DFT results

Ga8Ir2Rh [C2/m] was studied in r2SCAN, where its formation energy equals -0.34 eV/atom.
Within r2SCAN, TlSmW2O8 [C2/c] is found to have a distance to the next valence band of 0.08 eV.